| formula | system | theory | remark | result |
|---|---|---|---|---|
| the reaction NH3* → NH2* + H* on Mo(110) precovered with 7.1 NH per nm² | 1.12 nm² cell | harmonic transition-state theory on r2SCAN+rVV10//rev-vdW-DF2 | the same calculation in rev-vdW-DF2 missed its lab check on clean surfaces' barriers; the layer has a lower arrangement that the search missed; counts from the reactant's rearranged layer; the search may have missed a lower arrangement of the layer | log10 of the reverse rate constant in s⁻¹ at 300 °C, per site at unit coverages -0.3 |
| B-O5Ta2 | point defect Rh(Ta) | DD-RSH-CAM | less sure for a partly filled d or f shell; a charge may not be stable | (1+/2+) double donor level above the valence band 1.52 eV; (1+/2+) double donor level below the conduction band 4.14 eV |